DFT results

Crystal, Symmetry, Method, Remark, Bulk over shear modulus, Longitudinal sound speed [km/s], Transverse sound speed [km/s], Mean sound speed [km/s], Debye temperature [K], Minimum lattice thermal conductivity [W/(m K)]
triclinic C9H9N3O4, #2, r2SCAN+rVV10, -, 2.46, 3.95, 2.03, 2.27, 320, 0.99
V-phase Ni4Nb4Si7, -, r2SCAN, "metallic, and in good metals electrons carry most of the heat", 1.77, 7.38, 4.19, 4.65, 588, 1.6
orthorhombic Zn11Ca3, #71, r2SCAN, "metallic, and in good metals electrons carry most of the heat", 1.98, 4.36, 2.40, 2.67, 303, 0.74
tetragonal Rh4MgLa2Si3, #115, r2SCAN, "metallic, and in good metals electrons carry most of the heat", 3.73, 5.01, 2.23, 2.51, 285, 0.77